Computed values

We ran GGA-PBE on TiYAl2O6 (P-3m1) and found that its D<sub>calc</sub> is 4.306 g/cm3, its average nearest-neighbor distance is 1.935 angstrom, its length of lattice vector a is 3.311 angstrom, its c is 11.65 angstrom and its ⟨d⟩ from the Ti site to its 6 NNs is 2.136 angstrom.
We ran vdW-DF-C09 on trigonal Zn<sub>2</sub>MgS<sub>2</sub>Se (P3m1) (under biaxial strain of +3% in the (0001) plane, other dimensions fixed) and found that its computed min. direct gap is 1.581 eV.
We ran LDA on CuAu-I ordered InGaAs<sub>2</sub> and found that its atomic volume is 24.9 A^3/atom.
We ran revPBE on cubic Zr<sub>3</sub>GeO<sub>8</sub> (P-43m) and found that its computed bandgap energy is 4.16 eV.